Computed values

V3N2 (R-3c, no. 167) / r²SCAN / magnetic moment: 0.00 Bohr magnetons per atom
Bi4Ru6O19 (P1, no. 1) / r²SCAN / magnetic moment: 0.00 Bohr magnetons per atom